With r2SCAN+rVV10, we obtain for neutral Cu on the Ir site (Cu(Ir)) in Ir4Cu3O12 (space group Im-3, cubic) (38-atom cell, from the pure elements) a formation energy E_f of 0.67 eV. With WC, we obtain for the (10-10) surface of ZrNiAuAl (space group P-3m1) (11.0 Å film) an E_vac − E_F of 3.61 eV. Calculations on Ti2Mo2N3 (space group I4/mmm, tetragonal) with PBEsol yield a bulk elastic modulus of 307 GPa. With HSE06, we obtain for Fe2Sc4Si3Ge (space group Cm) a density of states N(E) averaged over approximately E_F ± 0.4 eV of 0.315 states/eV per atom. With PBEsol+SOC, we obtain for Cs4RhO4 (010) (space group C2/m, monoclinic) (9.9 Å film) (remark: doubtful: it includes the strain energy of another functional's geometry) a surface energy of 0.43 J/m². Calculations on a neutral Al vacancy (V(Al)) (site 2 of 7) in Al7P6As (space group R3m, rhombohedral) (56-atom cell, from the pure elements) with PET-OMat-S (machine-learned potential) yield a formation energy E_f of 4.55 eV. With HSE06, we obtain for the (001) surface of Li3Ba2NbN4 (space group C2/c) (4.8 Å film) a theoretical minimum direct band gap of 2.011 eV. Calculations on CsCrVCl6 (space group P312, trigonal) with PET-OMat-S (machine-learned potential) yield a bulk elastic modulus of 19 GPa. With PET-OMat-S (machine-learned potential), we obtain for Pt5PdCu4 (space group P4/mmm) a volume per atom of 14.1 Å³/atom. Calculations on a Si-for-P substitution (Si(P)) in CuIn3P2Te2 (space group P-4m2, tetragonal) (1 in 8) with r2SCAN yield a lattice parameter a of 4.276 angstrom, a lattice parameter c of 12.27 angstrom, a ⟨d⟩ from the doped site to its 4 NNs of 2.554 angstrom and a ΔV_atom/V_atom of 0.377 %. With LDA, we obtain for a Lu-for-Sc substitution (Lu(Sc)) in NaCl-type ScSe (1 in 16) (remark: doubtful: it includes the strain energy of another functional's geometry) an energy of substitution of 0.12 eV. With r2SCAN, we obtain for ordered Ga0.25Al0.75As0.25Sb0.75 (11-20) (space group P3m1, trigonal) (10.7 Å film) an average nearest-neighbor distance ⟨d_NN⟩ of 2.570 angstrom, a film thickness t from the outermost nuclear positions of 9.188 angstrom and a minimum distance between any two atoms of 2.396 angstrom.